Relaxed structures from a DFT study of Cl on C's site at the Si core of the basal 30° Shockley partial in SiC (P63mc)

They can include metastable forms and reference structures, such as a clean host or a free molecule. Learned potentials proposed many of the starting structures, and made any amorphous part.

The defect in the dipole's cell (C447ClSi448, charge -1), relaxed in r2SCAN:
896
Lattice="19.1785 -20.1684 -0.681 18.2296 20.1684 0.7312 0 0 12.3107" pbc="T T T"
Si 11.866 0.264 0.04
C 19.046 -2.832 0.134
C 24.435 -2.792 0.149
Si 20.815 -2.199 0.094
C 15.387 -0.33 0.073
C 17.276 -17.955 0.206
Si 20.838 -17.333 0.205
C 20.891 -5.352 0.221
Si 19.103 -4.73 0.211
Si 15.481 -2.219 0.178
C 15.555 -15.432 0.291
C 20.888 -15.445 0.255
Si 19.116 -14.809 0.265
C 19.14 -12.914 0.292
C 24.501 -12.936 0.317
Si 15.586 -12.287 0.324
Si 20.926 -12.291 0.292
C 15.591 -10.403 0.321
C 20.93 -10.401 0.3
Si 17.369 -9.772 0.297
Si 22.716 -9.766 0.321
C 17.357 -7.88 0.275
C 22.7 -7.863 0.312
Si 15.581 -7.261 0.29
Si 20.919 -7.245 0.274
C 15.556 -5.377 0.26
Si 13.778 -4.756 0.303
Si 24.481 -4.704 0.28
C 13.734 -2.863 0.266
Si 10.248 -2.319 0.333
C 13.806 -12.901 0.362
C 10.258 -10.388 0.422
C 26.289 -10.419 0.395
Si 12.037 -9.773 0.371
C 12.032 -7.892 0.35
Si 10.253 -7.285 0.412
Si 26.324 -7.224 0.35
C 10.248 -5.414 0.417
Si 26.117 -2.055 0.427
Si 28.079 -9.788 0.473
C 28.092 -7.905 0.537
C 26.24 -5.298 0.468
Si 8.479 -4.785 0.494
C 8.486 -2.907 0.535
C 31.699 -5.357 0.639
Si 29.924 -4.717 0.59
Si 8.668 0.247 0.592
C 3.227 -2.845 0.676
C 30.015 -2.803 0.725
Si 5.002 -2.222 0.656
Si 31.829 -2.188 0.766
C 5.077 -0.329 0.754
Si 3.33 0.312 0.786
C 31.91 -0.289 0.875
Si 35.435 0.323 0.86
C 3.428 2.2 0.881
Si 7.051 2.785 0.942
Si 30.179 0.371 0.961
C 8.848 2.111 0.991
C 30.214 2.259 1.04
Si 33.746 2.849 0.976
C 7.09 4.679 1.001
Si 5.304 5.335 0.969
Si 7.113 7.855 1.047
Si 28.484 2.977 1.138
Si 10.698 5.293 1.126
Si 32.021 5.379 1.072
C 10.692 7.202 1.132
C 28.493 4.832 1.155
Si 26.712 5.429 1.224
C 26.71 7.304 1.22
Si 12.472 7.85 1.213
Si 28.489 7.909 1.165
C 12.468 9.745 1.23
Si 24.927 10.402 1.222
C 24.931 12.282 1.22
C 24.992 2.271 1.291
Si 23.213 2.874 1.345
C 12.497 4.679 1.259
C 17.862 4.727 1.349
C 23.179 4.761 1.305
Si 16.074 5.35 1.323
Si 21.4 5.377 1.329
C 16.052 7.245 1.285
C 21.383 7.268 1.303
Si 17.826 7.877 1.303
Si 23.153 7.9 1.275
C 17.82 9.765 1.296
C 23.15 9.779 1.261
Si 14.249 10.387 1.272
Si 19.597 10.4 1.293
C 14.262 12.287 1.299
C 19.609 12.292 1.304
Si 12.471 12.911 1.263
Si 17.833 12.913 1.319
Si 23.161 12.909 1.27
C 23.178 14.791 1.304
Si 21.415 15.431 1.345
Si 25.053 0.384 1.416
C 14.337 2.188 1.414
C 19.697 2.219 1.404
Si 12.522 2.784 1.35
Si 17.911 2.839 1.41
C 17.865 14.803 1.356
Si 16.094 15.435 1.365
C 16.157 17.333 1.439
Si 17.939 17.963 1.441
C 18.046 -0.32 1.55
C 23.329 -0.288 1.487
Si 19.792 0.323 1.501
C 18.015 19.859 1.513
Si 14.446 0.298 1.588
C 19.936 -17.96 1.731
C 16.379 -2.847 1.713
C 21.712 -2.822 1.661
Si 18.134 -2.211 1.657
Si 23.474 -2.177 1.657
C 12.658 -0.353 1.686
Si 18.172 -17.327 1.752
C 18.217 -15.439 1.8
Si 16.449 -14.803 1.829
Si 21.794 -14.816 1.802
C 21.818 -12.919 1.83
Si 18.253 -12.289 1.835
C 18.258 -10.403 1.836
Si 20.039 -9.769 1.833
C 14.692 -7.881 1.839
C 20.024 -7.874 1.813
Si 18.245 -7.254 1.805
C 18.216 -5.366 1.761
C 23.568 -5.336 1.809
Si 16.435 -4.74 1.778
Si 21.775 -4.726 1.757
Si 12.823 -2.235 1.799
C 16.471 -12.912 1.855
Si 12.925 -12.272 1.911
Si 23.608 -12.295 1.852
C 12.927 -10.396 1.902
C 23.609 -10.403 1.868
Si 14.703 -9.77 1.862
Si 25.396 -9.756 1.923
C 25.394 -7.859 1.926
Si 12.913 -7.266 1.876
Si 23.61 -7.238 1.852
C 12.891 -5.38 1.859
Si 11.112 -4.758 1.939
Si 27.181 -4.659 1.949
C 11.063 -2.833 1.946
C 27.214 -2.703 1.891
Si 9.365 -9.772 1.969
C 9.363 -7.897 1.957
Si 7.591 -7.275 2.019
C 7.599 -5.401 2.044
Si 28.968 -7.237 2.06
C 28.979 -5.311 2.09
Si 5.841 -4.75 2.108
Si 7.666 -2.26 2.118
Si 32.593 -4.732 2.201
C 5.879 -2.857 2.168
Si 2.357 -2.209 2.229
Si 29.067 -2.138 2.228
C 7.828 -0.369 2.196
C 32.662 -2.829 2.296
Si 34.456 -2.202 2.308
C 2.427 -0.314 2.304
Si 0.676 0.319 2.332
Si 6.028 0.286 2.282
C 34.538 -0.304 2.392
Si 32.782 0.334 2.438
Si 27.634 0.56 2.356
C 6.127 2.172 2.449
Si 4.346 2.819 2.437
C 29.281 -0.271 2.488
C 32.853 2.224 2.513
C 4.395 4.709 2.493
Si 9.78 2.725 2.621
Si 31.1 2.87 2.582
C 9.791 4.64 2.629
C 31.128 4.757 2.618
Si 8.001 5.306 2.564
C 8.009 7.213 2.592
C 27.614 2.381 2.697
Si 29.372 5.424 2.688
C 29.377 7.3 2.696
Si 9.796 7.84 2.665
C 9.793 9.734 2.7
Si 25.845 2.945 2.799
C 25.828 4.811 2.778
Si 13.393 5.328 2.8
Si 24.05 5.408 2.828
C 13.376 7.227 2.767
C 18.719 7.257 2.847
C 24.042 7.291 2.811
Si 15.153 7.866 2.814
Si 20.491 7.888 2.84
Si 25.818 7.909 2.767
C 15.147 9.758 2.816
C 20.487 9.773 2.828
C 25.816 9.782 2.753
Si 11.569 10.388 2.759
Si 16.926 10.394 2.834
Si 22.263 10.405 2.806
C 11.578 12.298 2.797
C 22.271 12.292 2.811
Si 15.156 12.912 2.847
Si 20.499 12.915 2.843
C 11.606 2.132 2.893
C 22.34 2.242 2.899
Si 15.235 2.824 2.941
Si 20.564 2.854 2.929
C 15.189 4.712 2.863
C 20.521 4.742 2.879
Si 18.74 5.364 2.88
C 16.938 12.29 2.853
C 15.192 14.806 2.89
C 20.525 14.801 2.879
Si 18.758 15.435 2.904
C 26.031 -0.229 2.957
Si 22.414 0.346 3.004
C 17.032 2.207 2.96
C 18.81 17.329 2.966
C 15.395 -0.335 3.117
C 20.672 -0.307 3.055
Si 17.14 0.311 3.067
C 19.017 -2.835 3.206
C 24.422 -2.782 3.221
Si 15.482 -2.223 3.242
Si 20.772 -2.199 3.168
C 17.276 -17.955 3.283
Si 20.84 -17.332 3.28
C 20.89 -15.443 3.332
Si 19.116 -14.808 3.342
Si 20.917 -7.249 3.349
C 15.557 -5.376 3.333
C 20.879 -5.358 3.299
Si 19.092 -4.731 3.288
Si 24.471 -4.695 3.344
C 13.735 -2.868 3.322
Si 26.21 -2.1 3.347
Si 11.789 0.254 3.289
C 15.556 -15.431 3.369
C 13.807 -12.9 3.44
C 19.141 -12.914 3.369
C 24.5 -12.927 3.394
Si 15.586 -12.286 3.4
Si 20.927 -12.29 3.369
C 15.591 -10.403 3.396
C 20.93 -10.401 3.377
Si 12.037 -9.772 3.447
Si 17.369 -9.772 3.374
Si 22.716 -9.765 3.397
C 12.033 -7.891 3.427
C 17.358 -7.88 3.35
C 22.7 -7.87 3.385
Si 15.581 -7.261 3.367
Si 13.779 -4.758 3.375
C 10.257 -10.385 3.5
C 26.29 -10.408 3.472
Si 28.072 -9.768 3.541
Si 10.253 -7.286 3.481
Si 26.281 -7.208 3.479
C 10.247 -5.416 3.487
C 26.28 -5.283 3.481
C 28.068 -7.853 3.581
Si 8.477 -4.791 3.583
C 8.474 -2.918 3.646
Si 10.227 -2.317 3.594
C 31.674 -5.346 3.713
Si 29.886 -4.696 3.677
C 3.228 -2.845 3.748
Si 5.005 -2.222 3.725
C 29.918 -2.794 3.777
Si 31.748 -2.187 3.833
C 5.087 -0.328 3.797
Si 3.334 0.312 3.843
Si 8.593 0.262 3.842
Si 35.435 0.323 3.939
C 31.868 -0.289 3.964
Si 30.107 0.355 4.042
C 3.431 2.2 3.956
Si 7.037 2.801 4.027
Si 5.301 5.343 4.047
C 8.812 2.135 4.087
C 30.205 2.247 4.12
Si 33.746 2.849 4.053
C 7.082 4.69 4.08
Si 32.021 5.379 4.15
Si 7.114 7.86 4.124
C 10.216 -0.509 4.157
Si 28.472 2.937 4.224
C 28.486 4.812 4.236
Si 10.7 5.293 4.201
C 10.694 7.202 4.21
Si 28.488 7.912 4.243
C 24.973 2.314 4.344
C 12.503 4.683 4.33
Si 26.712 5.428 4.304
C 26.71 7.305 4.299
Si 12.473 7.851 4.291
C 12.468 9.751 4.307
C 23.15 9.781 4.339
Si 14.249 10.39 4.35
Si 24.927 10.403 4.3
C 24.931 12.284 4.297
Si 12.472 12.924 4.35
Si 23.161 12.91 4.345
Si 25.057 0.437 4.423
Si 12.536 2.794 4.422
Si 23.203 2.891 4.415
C 17.859 4.727 4.427
C 23.171 4.774 4.381
Si 16.072 5.349 4.401
Si 21.395 5.384 4.406
C 16.052 7.244 4.363
C 21.38 7.273 4.38
Si 17.826 7.877 4.381
Si 23.151 7.903 4.353
C 17.82 9.766 4.373
Si 19.597 10.401 4.371
C 14.258 12.291 4.377
C 19.609 12.293 4.382
Si 17.833 12.914 4.396
C 17.864 14.804 4.434
C 23.179 14.792 4.377
Si 16.093 15.436 4.442
Si 21.416 15.431 4.42
C 23.321 -0.275 4.529
C 14.355 2.189 4.486
C 19.693 2.22 4.484
Si 17.907 2.837 4.49
C 16.154 17.332 4.511
Si 17.938 17.963 4.516
C 18.025 -0.319 4.632
Si 19.778 0.323 4.584
C 18.014 19.859 4.591
C 21.658 -2.82 4.71
Si 18.122 -2.21 4.738
Si 23.411 -2.179 4.676
C 12.844 -0.368 4.743
Si 14.533 0.296 4.651
C 19.939 -17.96 4.808
Si 18.173 -17.328 4.828
C 18.21 -5.365 4.841
Si 21.767 -4.72 4.826
C 16.365 -2.843 4.794
C 18.218 -15.439 4.877
Si 16.45 -14.803 4.906
Si 21.792 -14.811 4.881
C 16.471 -12.91 4.932
C 21.818 -12.915 4.908
Si 18.253 -12.289 4.912
Si 23.609 -12.293 4.931
C 18.257 -10.402 4.913
C 23.61 -10.399 4.947
Si 14.708 -9.776 4.94
Si 20.038 -9.769 4.911
C 14.703 -7.893 4.917
C 20.023 -7.874 4.891
Si 18.243 -7.254 4.883
Si 23.594 -7.239 4.928
C 12.925 -5.419 4.937
C 23.563 -5.35 4.87
Si 16.429 -4.738 4.857
Si 12.87 -2.262 4.873
Si 12.925 -12.271 4.988
C 12.928 -10.394 4.98
Si 9.366 -9.768 5.048
Si 25.397 -9.755 5
C 9.366 -7.889 5.036
C 25.387 -7.844 5.012
Si 12.93 -7.285 4.954
Si 11.153 -4.838 5.013
C 11.165 -3.01 5.016
C 27.133 -2.688 5.014
Si 7.59 -7.277 5.099
Si 28.955 -7.217 5.142
C 7.592 -5.405 5.125
Si 27.162 -4.635 5.059
C 28.964 -5.306 5.179
Si 5.832 -4.756 5.186
C 5.847 -2.871 5.248
Si 7.603 -2.252 5.2
Si 32.589 -4.726 5.273
C 32.655 -2.828 5.345
Si 2.364 -2.209 5.305
Si 28.99 -2.147 5.334
C 7.616 -0.36 5.297
Si 34.447 -2.202 5.371
C 2.446 -0.314 5.38
Si 0.684 0.318 5.407
Si 5.931 0.303 5.373
C 29.163 -0.257 5.547
C 34.537 -0.305 5.462
Si 32.781 0.332 5.499
C 6.102 2.186 5.529
Si 4.336 2.832 5.516
C 32.852 2.224 5.586
C 4.389 4.718 5.57
Si 8.003 5.308 5.64
Si 9.799 2.738 5.688
Si 31.098 2.866 5.65
C 9.796 4.646 5.705
C 31.128 4.756 5.693
C 8.01 7.216 5.668
Si 9.795 7.847 5.738
C 27.584 2.388 5.766
Si 29.372 5.426 5.757
C 13.377 7.224 5.843
C 29.378 7.302 5.771
Si 25.817 7.91 5.845
C 9.789 9.751 5.769
C 25.817 9.784 5.831
Si 11.568 10.394 5.837
C 10.244 -0.518 5.896
C 25.875 -0.151 5.939
Si 25.825 2.95 5.869
C 15.188 4.711 5.944
C 25.82 4.817 5.857
Si 13.392 5.324 5.88
Si 24.046 5.413 5.906
C 18.719 7.258 5.925
C 24.04 7.295 5.889
Si 15.153 7.865 5.891
Si 20.49 7.89 5.918
C 15.147 9.757 5.892
C 20.487 9.774 5.907
Si 16.927 10.394 5.912
Si 22.263 10.405 5.884
C 11.569 12.303 5.873
C 16.939 12.29 5.929
C 22.272 12.293 5.889
Si 15.158 12.914 5.924
Si 20.5 12.916 5.921
C 11.637 2.151 5.952
C 17.03 2.207 6.043
C 22.347 2.246 5.976
Si 15.232 2.822 6.022
Si 20.567 2.854 6.007
C 20.521 4.743 5.956
Si 18.74 5.364 5.958
C 15.189 14.807 5.963
C 20.526 14.802 5.956
Si 18.759 15.435 5.98
C 18.812 17.33 6.041
C 20.682 -0.306 6.131
Si 22.429 0.347 6.068
Si 27.57 0.562 6.12
C 24.24 -2.824 6.201
Si 20.774 -2.2 6.246
C 15.388 -0.331 6.23
Si 11.867 0.264 6.196
Si 17.137 0.312 6.169
C 19.017 -2.834 6.287
Si 15.483 -2.22 6.336
Si 25.914 -1.989 6.296
C 17.275 -17.955 6.359
Si 20.839 -17.332 6.359
C 15.555 -15.431 6.445
C 20.889 -15.443 6.41
Si 19.116 -14.808 6.42
C 19.14 -12.914 6.447
Si 20.927 -12.29 6.448
C 17.358 -7.879 6.43
Si 15.581 -7.26 6.446
Si 20.916 -7.246 6.427
C 15.557 -5.375 6.416
C 20.88 -5.355 6.375
Si 19.093 -4.73 6.366
Si 24.444 -4.7 6.411
C 13.735 -2.863 6.423
C 13.806 -12.9 6.517
C 24.502 -12.931 6.472
Si 15.586 -12.286 6.479
C 15.591 -10.402 6.476
C 20.929 -10.401 6.455
C 26.289 -10.412 6.546
Si 12.037 -9.773 6.526
Si 17.369 -9.771 6.453
Si 22.714 -9.764 6.478
C 12.032 -7.891 6.506
C 22.697 -7.867 6.465
Si 13.779 -4.756 6.459
Si 10.249 -2.319 6.489
C 10.257 -10.388 6.577
Si 28.07 -9.77 6.62
Si 10.253 -7.285 6.568
Si 26.275 -7.2 6.582
C 10.249 -5.413 6.573
C 26.267 -5.277 6.573
Si 8.48 -4.785 6.65
C 28.065 -7.857 6.655
C 8.487 -2.907 6.691
Si 8.668 0.247 6.748
C 31.688 -5.354 6.787
Si 29.901 -4.703 6.757
C 3.227 -2.846 6.832
C 29.979 -2.802 6.84
Si 5.002 -2.222 6.811
Si 31.774 -2.196 6.889
C 5.077 -0.329 6.909
Si 3.33 0.312 6.941
C 31.888 -0.294 7.022
Si 35.432 0.322 7.01
C 3.428 2.201 7.036
Si 30.141 0.34 7.095
C 8.848 2.111 7.146
Si 7.051 2.786 7.097
Si 33.745 2.849 7.126
Si 5.304 5.337 7.124
C 30.203 2.246 7.188
C 7.09 4.68 7.155
Si 32.02 5.379 7.225
Si 7.114 7.858 7.201
Si 28.478 2.977 7.286
C 28.49 4.834 7.31
Si 10.698 5.292 7.279
C 10.694 7.2 7.282
Si 28.488 7.908 7.321
C 24.974 2.309 7.435
C 12.497 4.678 7.413
Si 26.709 5.427 7.381
C 16.053 7.245 7.44
C 26.708 7.304 7.378
Si 12.473 7.849 7.365
Si 23.151 7.901 7.432
C 12.47 9.746 7.379
C 23.15 9.78 7.418
Si 14.251 10.387 7.426
Si 19.597 10.4 7.449
Si 24.927 10.402 7.379
C 24.931 12.282 7.376
Si 12.479 12.919 7.429
Si 23.161 12.909 7.425
Si 25.034 0.423 7.519
Si 12.523 2.784 7.505
Si 23.207 2.89 7.498
C 17.862 4.727 7.505
C 23.172 4.773 7.46
Si 16.074 5.35 7.479
Si 21.396 5.383 7.484
C 21.38 7.273 7.458
Si 17.826 7.877 7.459
C 17.821 9.765 7.451
C 14.263 12.287 7.452
C 19.609 12.293 7.459
Si 17.832 12.914 7.473
C 17.863 14.804 7.509
C 23.178 14.791 7.459
Si 16.091 15.435 7.516
Si 21.415 15.431 7.5
C 23.316 -0.283 7.625
C 14.338 2.188 7.57
C 19.7 2.22 7.563
Si 17.913 2.838 7.568
C 16.151 17.333 7.579
Si 17.935 17.963 7.589
Si 23.416 -2.187 7.749
C 18.049 -0.32 7.712
Si 14.448 0.298 7.745
Si 19.797 0.323 7.664
C 18.013 19.859 7.665
C 21.661 -2.822 7.806
Si 18.137 -2.21 7.823
C 12.659 -0.353 7.843
C 19.935 -17.96 7.885
Si 18.171 -17.327 7.905
C 18.218 -5.364 7.922
Si 16.436 -4.739 7.937
Si 21.765 -4.721 7.908
C 16.382 -2.846 7.875
C 18.217 -15.439 7.954
Si 16.449 -14.803 7.983
Si 21.794 -14.816 7.957
C 16.471 -12.912 8.009
C 21.817 -12.92 7.985
Si 18.253 -12.289 7.989
Si 23.606 -12.296 8.009
C 18.258 -10.402 7.991
C 23.605 -10.405 8.025
Si 14.703 -9.77 8.017
Si 20.039 -9.768 7.99
C 14.692 -7.88 7.995
C 20.024 -7.872 7.97
Si 12.913 -7.266 8.032
Si 18.246 -7.252 7.962
Si 23.6 -7.238 8.011
C 12.891 -5.38 8.015
C 23.557 -5.342 7.954
Si 12.824 -2.235 7.955
Si 12.925 -12.273 8.066
C 12.927 -10.396 8.057
Si 9.365 -9.773 8.125
Si 25.392 -9.762 8.074
C 9.363 -7.898 8.113
C 25.379 -7.87 8.089
Si 11.113 -4.758 8.094
C 11.064 -2.833 8.102
Si 7.59 -7.275 8.175
Si 28.986 -7.258 8.215
C 7.599 -5.401 8.2
Si 27.253 -4.673 8.162
C 29.024 -5.368 8.264
Si 5.841 -4.75 8.263
Si 32.598 -4.732 8.349
C 5.879 -2.857 8.323
Si 7.666 -2.26 8.273
C 27.496 -2.897 8.366
C 32.672 -2.828 8.421
Si 2.355 -2.209 8.382
Si 29.13 -2.188 8.429
Si 34.458 -2.203 8.447
C 7.827 -0.369 8.351
Si 6.027 0.286 8.437
C 2.426 -0.315 8.458
C 34.537 -0.304 8.54
Si 0.675 0.319 8.484
Si 27.64 0.55 8.47
Si 25.985 -1.977 8.607
Si 32.78 0.334 8.576
C 6.127 2.171 8.604
Si 4.346 2.819 8.591
C 4.395 4.709 8.647
C 29.281 -0.288 8.651
C 32.851 2.225 8.662
Si 31.098 2.869 8.722
Si 8.001 5.306 8.718
C 8.009 7.211 8.744
C 27.619 2.373 8.844
Si 9.78 2.725 8.776
C 9.791 4.639 8.783
C 31.128 4.756 8.769
Si 29.37 5.421 8.842
Si 9.796 7.837 8.81
C 9.796 9.729 8.837
C 25.827 4.799 8.939
C 13.377 7.225 8.919
C 29.377 7.299 8.853
Si 25.817 7.907 8.924
C 25.816 9.78 8.909
Si 11.576 10.379 8.914
C 11.591 12.278 8.948
C 26.024 -0.167 9.049
C 11.606 2.132 9.048
Si 25.847 2.924 8.954
C 15.189 4.712 9.019
C 20.524 4.74 9.035
Si 13.393 5.327 8.954
Si 18.742 5.362 9.037
Si 24.052 5.403 8.984
C 18.72 7.256 9.003
C 24.043 7.287 8.967
Si 15.153 7.865 8.969
Si 20.491 7.887 8.997
C 15.148 9.756 8.969
C 20.487 9.772 8.985
Si 16.927 10.393 8.989
Si 22.262 10.404 8.963
C 16.94 12.289 9.007
C 22.271 12.292 8.967
Si 15.158 12.911 9.003
Si 20.499 12.915 8.999
C 15.196 14.804 9.04
C 20.524 14.801 9.034
C 17.033 2.206 9.117
C 22.352 2.239 9.059
Si 15.236 2.823 9.097
Si 20.572 2.851 9.088
Si 18.757 15.434 9.057
C 18.806 17.329 9.117
C 20.691 -0.306 9.221
Si 17.143 0.311 9.227
Si 22.44 0.341 9.159
C 24.4 -2.786 9.293
Si 20.798 -2.198 9.34
C 15.398 -0.335 9.275
C 17.275 -17.955 9.436
Si 20.839 -17.334 9.435
Si 19.099 -4.729 9.45
C 19.034 -2.832 9.378
Si 15.485 -2.223 9.402
Si 11.789 0.254 9.444
C 15.555 -15.431 9.522
C 20.888 -15.446 9.487
Si 19.116 -14.809 9.497
C 19.14 -12.915 9.524
C 24.498 -12.933 9.549
Si 20.926 -12.291 9.525
C 20.929 -10.401 9.532
Si 17.369 -9.772 9.53
C 17.359 -7.88 9.507
C 22.696 -7.865 9.545
Si 15.582 -7.261 9.523
Si 20.917 -7.244 9.507
C 15.558 -5.376 9.491
C 20.886 -5.352 9.462
Si 13.78 -4.758 9.531
Si 24.487 -4.691 9.469
C 13.737 -2.868 9.48
C 13.807 -12.901 9.594
Si 15.587 -12.286 9.555
C 15.592 -10.403 9.551
C 26.287 -10.422 9.623
Si 12.037 -9.773 9.602
Si 22.715 -9.767 9.557
C 12.032 -7.892 9.583
Si 10.253 -7.286 9.636
C 10.247 -5.416 9.643
C 26.243 -5.351 9.581
C 10.257 -10.387 9.655
Si 28.079 -9.796 9.686
C 28.089 -7.92 9.698
Si 26.306 -7.247 9.685
Si 8.477 -4.791 9.738
Si 10.227 -2.317 9.749
Si 29.928 -4.715 9.84
C 8.474 -2.919 9.801
C 31.705 -5.36 9.869
C 3.226 -2.845 9.903
Si 5.003 -2.222 9.88
C 30.069 -2.799 9.956
Si 31.843 -2.185 9.983
C 5.086 -0.328 9.952
Si 3.333 0.311 9.998
Si 8.593 0.262 9.997
C 31.893 -0.283 10.117
Si 35.436 0.323 10.089
C 3.43 2.2 10.111
Si 30.135 0.378 10.165
C 8.812 2.135 10.242
Si 7.037 2.801 10.182
Si 33.746 2.85 10.204
C 7.082 4.689 10.235
Si 5.3 5.339 10.202
C 10.216 -0.509 10.311
C 30.215 2.256 10.27
Si 32.021 5.379 10.302
Si 7.111 7.854 10.278
Si 28.475 2.928 10.37
C 28.487 4.804 10.392
Si 10.699 5.293 10.355
C 10.693 7.201 10.361
Si 12.473 7.847 10.445
Si 28.488 7.909 10.399
C 25.003 2.256 10.521
C 12.502 4.684 10.485
C 23.183 4.756 10.538
Si 26.712 5.419 10.459
C 16.052 7.243 10.518
C 21.384 7.267 10.536
C 26.71 7.299 10.456
Si 17.826 7.876 10.536
Si 23.153 7.899 10.509
C 12.471 9.74 10.461
C 17.82 9.764 10.529
C 23.151 9.779 10.495
Si 14.25 10.385 10.505
Si 19.597 10.399 10.527
Si 24.927 10.402 10.455
C 14.265 12.284 10.532
C 19.609 12.292 10.537
C 24.931 12.283 10.452
Si 12.474 12.908 10.513
Si 23.161 12.91 10.501
C 23.178 14.792 10.532
Si 25.124 0.351 10.601
C 14.354 2.19 10.641
C 19.698 2.218 10.641
Si 12.535 2.794 10.577
Si 17.91 2.836 10.646
Si 23.226 2.865 10.576
C 17.861 4.726 10.583
Si 16.073 5.348 10.557
Si 21.403 5.375 10.562
Si 17.833 12.913 10.552
C 17.865 14.803 10.588
Si 16.094 15.434 10.595
Si 21.415 15.431 10.575
C 23.368 -0.283 10.698
Si 19.79 0.322 10.742
C 16.154 17.333 10.661
Si 17.937 17.963 10.669
C 18.014 19.859 10.745
Si 23.53 -2.166 10.835
C 18.033 -0.318 10.791
Si 14.531 0.297 10.806
C 21.744 -2.814 10.889
Si 18.133 -2.208 10.901
C 12.843 -0.368 10.898
C 19.938 -17.961 10.963
Si 18.172 -17.329 10.983
C 18.218 -15.44 11.033
Si 21.789 -14.815 11.036
C 20.025 -7.873 11.049
Si 18.245 -7.253 11.04
C 18.214 -5.365 10.999
C 23.59 -5.323 11.033
Si 16.432 -4.738 11.015
Si 21.79 -4.715 10.986
C 16.373 -2.842 10.954
Si 12.868 -2.262 11.028
Si 16.449 -14.804 11.062
C 16.47 -12.911 11.088
C 21.812 -12.923 11.063
Si 12.925 -12.272 11.143
Si 18.253 -12.289 11.067
Si 23.602 -12.304 11.086
C 12.928 -10.395 11.135
C 18.257 -10.402 11.069
C 23.6 -10.419 11.103
Si 14.707 -9.776 11.095
Si 20.039 -9.768 11.067
C 14.703 -7.894 11.072
Si 12.929 -7.286 11.109
Si 23.6 -7.239 11.086
C 12.924 -5.419 11.092
Cl 27.292 -2.685 11.094
Si 9.366 -9.769 11.203
Si 25.384 -9.782 11.156
C 9.365 -7.89 11.191
C 25.347 -7.903 11.166
Si 27.187 -5.416 11.198
Si 11.152 -4.838 11.168
C 11.164 -3.01 11.171
Si 7.589 -7.277 11.254
Si 28.903 -7.245 11.289
C 7.591 -5.405 11.28
C 29.057 -5.332 11.345
Si 5.831 -4.756 11.341
Si 32.603 -4.733 11.43
C 5.846 -2.871 11.403
Si 7.603 -2.252 11.355
C 32.692 -2.828 11.522
Si 2.363 -2.209 11.461
Si 34.472 -2.202 11.537
Si 29.382 -2.067 11.503
C 7.615 -0.36 11.452
C 2.445 -0.314 11.535
Si 5.931 0.302 11.528
C 34.548 -0.304 11.62
Si 0.683 0.318 11.563
C 29.233 -0.233 11.716
Si 32.798 0.339 11.654
C 6.102 2.185 11.685
C 32.857 2.227 11.743
Si 4.335 2.83 11.672
C 4.388 4.716 11.726
Si 9.799 2.738 11.843
Si 31.105 2.873 11.803
C 31.13 4.758 11.848
Si 8.003 5.307 11.796
C 8.009 7.212 11.824
C 27.601 2.365 11.926
C 9.797 4.646 11.861
Si 29.373 5.424 11.911
C 29.378 7.3 11.926
Si 9.795 7.841 11.894
C 9.792 9.736 11.925
Si 25.84 2.927 12.029
C 25.825 4.798 12.017
Si 13.391 5.324 12.036
C 13.375 7.223 12
C 24.043 7.287 12.045
Si 15.152 7.863 12.047
Si 25.818 7.908 11.999
C 15.147 9.754 12.048
C 25.817 9.782 11.985
Si 11.572 10.389 11.992
Si 22.263 10.404 12.039
C 11.572 12.281 12.027
C 22.272 12.293 12.044
C 10.243 -0.518 12.051
C 11.637 2.151 12.107
C 22.356 2.233 12.135
C 15.187 4.711 12.099
C 20.526 4.738 12.112
Si 18.743 5.362 12.113
Si 24.052 5.402 12.061
C 18.721 7.256 12.08
Si 20.493 7.886 12.073
C 20.488 9.772 12.062
Si 16.926 10.392 12.067
C 16.94 12.288 12.086
Si 15.159 12.909 12.08
Si 20.499 12.915 12.077
C 15.199 14.803 12.122
C 20.526 14.802 12.112
Si 18.758 15.435 12.136
C 25.958 -0.272 12.188
Si 22.453 0.336 12.227
C 17.029 2.207 12.197
Si 15.231 2.823 12.177
Si 20.574 2.849 12.163
C 18.81 17.33 12.198
C 20.701 -0.308 12.289
Si 17.136 0.312 12.322
Si 27.611 0.55 12.309
